DFT results

a Ga dangling bond (backed by two As and one O) with Mg in place of the Ga near the interface of Al2O3 on cation-terminated In0.5Ga0.5As(001), 0.4 Å into the In0.5Ga0.5As from interface 1, the upper cation-terminated (001) face of In0.5Ga0.5As against Al2O3 | r2SCAN meta-GGA (remark: one site in one model; shallow levels aren't counted) | stable charge across the gap of In0.5Ga0.5As 0.00 e
vacant As site close to the coherent, pseudomorphic In0.5Ga0.5As/InP(001) interface, distance into In0.5Ga0.5As from interface 1: 0.8 Å, first coordination shell of 1 Ga and 3 In | HSE06 hybrid DFT (remark: one site in one model; shallow levels aren't counted) | stable charge across the gap of In0.5Ga0.5As 1 e